Simulation summary

PBEsol on HSE06 geometries run on monoclinic hafnium oxide, Ba_Hf-W_Hf, charge +1, spin 1/2, about C1 symmetry, nucleus: Ba with 8 O at 2.41 to 3.27 Å, part of the defect, 4.43 Å from the atom with the most spin (remark: a lower, rearranged state exists; the isotropic part lacks core polarization) finished: isotropic ¹³⁷Ba hyperfine coupling a = 72.7 MHz, anisotropic ¹³⁷Ba hyperfine parameter b (A∥ = a + 2b) = 32.0 MHz